DFT results

Formula	Space group	Functional	Volume [Å³/atom]
Rb₂AgCl₇	C2/m, #12	PET-MAD-S 1.6 (machine-learned potential)	31